First-principles data

[LAK on r²SCAN geometries] amorphous In-Ga-Zn-O (In:Ga:Zn = 2:1:2), In atom (bonded to 6 O; to 5 O without the defect; 2.57 Å from the defect) at an O vacancy holding two H (charge +2; as one H on metal and a hydroxyl; the missing O was bonded to 1 In, 1 Ga and 1 Zn; nearest metals Ga at 1.7 Å, In at 2.3 Å, Zn at 2.4 Å, In at 3.3 Å and Zn at 3.4 Å) (remark: such values missed their lab check, which had only other elements; a learned potential made the glass): indium-115 quadrupolar coupling C_Q = 156 MHz